First-principles data

MgBeZn2Te4 (P3m1), (11-20) surface, 4.2 Å film
functional: DFT-PBEsol
electron affinity (EA): 2.92 eV

As4HfNbTi4Zr2 (Amm2, #38)
functional: DFT (r2SCAN)
bulk modulus: 152 GPa

Ca3CoO6Rh (R-3c, #167)
functional: hybrid DFT (HSE06)
DOS near EF (about ±0.4 eV): 0.015 states/eV per atom
largest single-site spin moment (m_max): 3.090 Bohr magnetons
observed: ordered moment 3.7 μB (for Co, along c, ordered trigonal prismatic Co site, neutron diffraction)

Co4NiSi5 (P4/m, #83), neutral nickel-on-silicon antisite (NiSi) (8-fold site), 30-site supercell
functional: DFT (r2SCAN)
average outward displacement of the defect's nearest neighbors: 0.173 Å
maximum host-atom displacement Δr_max: 0.239 Å

Li2WF6 (P-31m), neutral H interstitial, 27-atom cell, from the pure elements
functional: PET-OMAD-S (machine-learned potential)
formation enthalpy: 2.05 eV

Hf2NTaTi (P4/mmm, #123), neutral titanium-on-tantalum antisite (TiTa), 30-site supercell
functional: vdW-DF
DOS near EF (about ±0.4 eV): 0.793 states/eV per atom

Co3Mo2Nb2 (P3m1, #156)
functional: DFT (r2SCAN)
GH: 139.4 GPa
isotropic Young's modulus in the Voigt–Reuss–Hill (VRH) scheme: 352.2 GPa
ν (Hill average): 0.264
speed of sound (longitudinal, polycrystalline): 6.734 km s⁻¹
vt (polycrystal): 3.816 km s⁻¹
ΘD (elastic): 527.4 K

Au3CaZn3 (P6_3/m, #176), (11-20) face, 8.3 Å thin film
functional: hybrid DFT (HSE06)
remark: doubtful: it includes the strain energy of another functional's geometry
surface formation energy: 0.90 J m⁻²

Cd3Mg2S6Zn (P3m1, #156), copper substitutional on cadmium (CuCd) (site 1 of 3), 1 out of 12
functional: DFT (LDA)
remark: doubtful: the moment doesn't fit the electron count, so bands are partly filled on this k-mesh
cell spin magnetic moment: 0.539 Bohr magnetons
largest single-site spin moment (m_max): 0.194 Bohr magnetons

CdMgTe2 (Cm, #8), (010) face, 11.4 Å thin film
functional: hybrid DFT (HSE06)
mean nearest-neighbour distance: 2.772 Å
film thickness measured between the outermost atomic centers: 9.631 Å
closest atom–atom distance: 2.726 Å

Cu6MgZn6 (P6/mmm, #191)
functional: DFT-PBEsol
E_f: -0.09 eV atom⁻¹

GdVO4, (100) film, about 7 Å thick
functional: EV93
magnetic moment per atom: 1.17 Bohr magnetons per atom

YScO3 (Pnma), (001) surface, 10.8 Å film
functional: HSE12
ionization energy: 6.79 eV

Hf3N4Zr (P-6m2, #187), carbon substitutional on nitrogen (CN) (next to 6 Hf), 1 out of 16
functional: DFT (r2SCAN)
substitution energy: 1.90 eV

Ir2MgSc3 (P4/mmm, #123)
functional: rev-vdW-DF2
remark: doubtful: it includes the strain energy of another functional's geometry
E_f: -0.73 eV atom⁻¹

melilite-type Ge2MnOS6Sr2, indium substitutional on germanium (InGe), 1 out of 8
functional: DD-r²SCANH
remark: not the ground state; doubtful: the k-mesh, or the interpolation on it, may be too coarse
computed widest band gap in the vicinity of the Fermi level: 2.706 eV
observed: undoped Ge2MnOS6Sr2 (tetragonal, P-421m): band gap 3.2 eV

Cu6Ga6Y (C2/m, #12)
functional: DFT (r2SCAN)
DOS near EF (about ±0.4 eV): 0.241 states/eV per atom

Ga5PSb4 (Imm2, #44), (100) face, 8.5 Å thin film
functional: DFT (LDA)
computed E_gap: 0.69 eV

AgAl2CuTe4 (I-42m, #121)
functional: N12
me*: 0.10 m_e

BrI2Na3 (I4/mmm, #139)
functional: DFT (r2SCAN)
remark: doubtful
hole conductivity effective mass (directional harmonic mean): 0.927 m_e

V3Ir (Fm-3m), (110) surface, 8.4 Å film
functional: HISS+SOC
computed E_gap: 0.00 eV
observed: bulk V3Ir (A15, Pm-3n): band gap 0 eV (a metal, no gap)

wolframite-type scandium niobate, rhenium substitutional on niobium (ReNb), 1 out of 4
functional: DFT (r2SCAN)
cell spin magnetic moment: 2 Bohr magnetons
largest single-site spin moment (m_max): 1.023 Bohr magnetons

Ir2NiO6 (P4_2/mnm, #136), (001) face, 4.6 Å thin film
functional: hybrid DFT (HSE06)
remark: doubtful
electron affinity (EA): 4.74 eV

6H-zinc sulphide (P6_3mc, #186)
functional: DFT (r2SCAN)
lattice parameter a: 3.810 Å
unit-cell edge length c: 18.69 Å
observed: a = 3.82, c = 18.71 Å (6H)